DFT results

Q: What does PBEsol+DMFT give for the heazlewoodite-type nickel subselenide(0001) surface (14.2 Å thick film)?
A: The highest long-lived on-site d-electron moment in the paramagnetic (PM) phase is 0.250 μB, the maximum equal-time d-shell moment is 1.052 μB and the quasiparticle mass enhancement 1/Z is 1.749.

Q: What does r2SCAN+rVV10 give for the Mg3Ba(0001) surface in P6_3/mmc (8.0 Å thick film)?
A: The density of electronic states g(E) within roughly 0.2 eV on either side of the Fermi level is 0.945 states/eV per atom.

Q: What does PBEsol+DMFT give for the (110) surface of LaNb2O6 in C2/m (7.3 Å film)?
A: The highest long-lived on-site d-electron moment in the paramagnetic (PM) phase is 0.041 μB and the maximum equal-time d-shell moment is 1.409 μB.

Task: estimate the vdW-DF-C09 result for Ti at the Y position (TiY) in YBaF5 in P4/mmm (sublattice concentration 1/4).
Answer: cell spin magnetic moment 1 μB and highest spin moment of any atom 0.934 μB